## bare TiN(100) slab, reaction Ru(tmm)(CO)3 → Ru(tmm)(CO)2* + CO* (Ru(tmm)(CO)3 = tricarbonyl(trimethylenemethane)ruthenium) at a full inhibitor layer of methanesulfonic acid (bound by MeSO3H → CH3SO3* + ½ H2; 5.6 per nm²), 1.78 nm² supercell
rev-vdW-DF2//r²SCAN+rVV10 results
remark: not checked against measurements; a surface atom is drawn up, over an unknown barrier; from a constrained structure, not a true saddle; its electronic state is in doubt
transition-state energy (relative to the separated reactants): 5.87 eV
activation barrier (from the adsorbed state): 6.21 eV
shift of the transition-state energy by the inhibitor (inhibited less uninhibited surface, each at its best site): 6.17 eV

## a-HfO$_{2}$ (6.7 OH/nm²), reaction O-H* + Hf(NMe2)4 → O-Hf(NMe2)3* + HNMe2 (Hf(NMe2)4 = tetrakis(dimethylamido)hafnium) at a full inhibitor layer of p-toluidine (bound by toluidine + OH* → C7H8N* + H2O; 4.2 per nm²), less one molecule per cell,, 1.19 nm² supercell
rev-vdW-DF2//r²SCAN+rVV10 results
remark: not checked against measurements; from a constrained structure, not a true saddle; one patch of a glass that a learned potential made
transition-state energy (relative to the separated reactants): 2.27 eV
activation barrier (from the adsorbed state): 3.01 eV
shift of the transition-state energy by the inhibitor (inhibited less uninhibited surface, each at its best site): 3.94 eV

## bare W(110), MoCl5 adsorbed on a full inhibitor layer of (dimethylamino)dimethyl(3,3,3-trifluoropropyl)silane (bound by SiMe2(C2H4CF3)(NMe2) → SiC6H13NF3* + CH3*; 1.3 per nm²), 1.48 nm² cell, gas at 10 Pa
transition-state theory on r²SCAN+rVV10 results
remark: not checked against measurements; the inhibitors move aside, over an unknown barrier; with estimated vibrations
log10 of the equilibrium fractional coverage by the intact molecule, ignoring reactions (400 °C): 0.0

## methylated a-SiO$_{2}$ representing SiOCH, with surface densities of 2.8 nm⁻² for Si-CH$_{3}$ and 1.4 nm⁻² for OH, reaction C2H3O2* + HCl → AcOH + Cl* at a full inhibitor layer of acetic acid (bound by AcOH + OH* → C2H3O2* + H2O; 0.7 per nm²), 1.45 nm² supercell
r²SCAN+rVV10 results
remark: this method missed its lab check on layers' densities and losses; one patch of a glass that a learned potential made; the slab may have a lower form
reaction energy (from the separated reactants to the adsorbed products): -0.29 eV
reaction energy (from the separated reactants to the separated products): 0.10 eV
desorption energy of the gaseous product: 0.39 eV

## pristine Ru(0001), reaction Hf(NMe2)4 → C8H23HfN4* + H* (by C-H scission; Hf(NMe2)4 = tetrakis(dimethylamido)hafnium) at a full inhibitor layer of diethyl disulfide (bound by Et2S2 → 2 C2H5S*; 2.5 per nm²), less one molecule per cell,, 1.57 nm² supercell
r²SCAN+rVV10 results
remark: not checked against measurements; no path to this product was searched
reaction energy (from the separated reactants to the adsorbed products): -1.89 eV

## pristine Cu(111), reaction Ru(tmm)(CO)3 → Ru(tmm)(CO)2* + CO* (Ru(tmm)(CO)3 = tricarbonyl(trimethylenemethane)ruthenium) at a full inhibitor layer of benzotriazole (bound by benzotriazole → C6H4N3* + ½ H2; 4.7 per nm²), less one molecule per cell,, 10 Pa gas pressure, 1.48 nm² cell
transition-state theory on r²SCAN+rVV10 results
remark: not checked against measurements; the inhibitors move aside, over an unknown barrier; with estimated vibrations
log10 of the prefactor of the reaction from the adsorbed state in s⁻¹ (250 °C): 12.6
log10 of the rate constant of the reaction from the adsorbed state in s⁻¹ (250 °C): -4.2

## disordered RuO2 layer on Ru(0001), with 3.8 OH per nm² (a model of ruthenium's native oxide), dicarbonyl(cyclopentadienyl)(ethyl)ruthenium adsorbed, 1.57 nm² cell
transition-state theory on r²SCAN+rVV10 results
remark: not checked against measurements; one patch of a glass that a learned potential made
Arrhenius activation energy of molecular desorption (250 °C): 1.02 eV
log10 of the prefactor of molecular desorption in s⁻¹ (250 °C): 18.1
log10 of the rate constant of molecular desorption in s⁻¹ (150 °C): 6.0
log10 of the rate constant of molecular desorption in s⁻¹ (250 °C): 8.3
log10 of the rate constant of molecular desorption in s⁻¹ (350 °C): 9.9
log10 of the rate constant of molecular desorption in s⁻¹ (450 °C): 11.0